Compound; Symmetry; System; Theory; Result
HfSn₂GeN₄; Cm, #8; -; r2SCAN; lowest optical phonon at the zone centre (negative if imaginary) 86.47 cm⁻¹
CuAl2-type FeGe₂; -; uniaxial strain ∥ [001]: -0.8%; LDA; net moment 0.36 μB per atom
Na2AuH5; I4mm; -; PET-OMAD-S (machine-learned potential); bulk modulus 20 GPa
Ag4CuSi; P4/mmm; -; r2SCAN+SOC; volume 18.0 Å³ per atom